Calculated properties

At the PBEsol on HSE06 geometries level, As on N's site next to Fe on Ga's site in wurtzite GaN [P63mc] (charge +1, spin 2, about C3v symmetry, nucleus: Ga with 4 N at 1.94 to 2.00 Å, 4.66 Å from the atom with the most spin) (remark: may be spin-contaminated; the isotropic part lacks core polarization) shows an isotropic ⁶⁹Ga hyperfine coupling a of 1.48 MHz and an axial ⁶⁹Ga hyperfine coupling b (A∥ = a + 2b) of 0.37 MHz.